Calculated properties

When an O atom (bonded to 3 Hf at 2.01 to 2.11 Å; 2.5 Å from the defect's centre; 4.5 Å into the amorphous HfO2 from the SiO2/HfO2 interface nearest the channel's upper face) at an O vacancy (charge 0; 3.5 Å into the amorphous HfO2 from the SiO2/HfO2 interface nearest the channel's upper face) in a stack of HfO2/SiO2 on Si(001) is calculated with r2SCAN ΔSCF on HSE06 geometries (remark: atoms' shifts narrowly missed their lab check; one small model of the interface), the O 1s chemical shift relative to the same atom in the absence of the defect is 0.06 eV. When a chromium dopant on a tin site in rutile stannic oxide (P4₂/mnm) (ground-state structure at each charge state q) is calculated with HSE06 hybrid DFT (remark: not checked against measurements), the relaxation volume of the defect with charge 0 is -8.4 Å³. We ran RPBE on r2SCAN geometries on the recoil ejection of AlCl from the surface of pristine Al(111) after an uptake of 7.3 Cl atoms nm⁻² (kick along the outward normal to the group fragment of 1 Al and 1 Cl as a whole with ligands that it shared with its neighbours, which has 8 Al-Al and 1 Cl-Al bonds to the surface and whose Al lies 5.72 Å below the highest atom, 0.83 nm² cell at 0 K) (remark: the same calculation in r2SCAN missed its lab check on differences between elements' cohesive energies) and found that its frozen-atom removal energy (to take neutral fragment of 1 Al and 1 Cl far away with every atom frozen) is 1.73 eV. When an yttrium dopant on a hafnium site complexed with a missing oxygen atom in zircon-type hafnium orthosilicate (ground-state structure at each charge state q) is calculated with HSE06 hybrid DFT (remark: not checked against measurements), the Ω_rel for q = -1 with EF at the valence-band maximum is 4.7 Å³, the relaxation volume of the defect with charge -1, electron chemical potential at the CBM is 0.7 Å³, the linear strain dependence of the formation energy under in-plane biaxial tension on (001), defect charge -1, Fermi level pinned at the valence band edge is -92 meV/%, the strain derivative of the defect formation energy for uniaxial stress along [100] (tensile strain positive), charge state -1, EF at the VBM, minimum over defect orientations is -60 meV/% and the maximum strain derivative of the defect formation energy over orientations, uniaxial tension along [100], charge state -1, Fermi level at the VBM is -28 meV/%.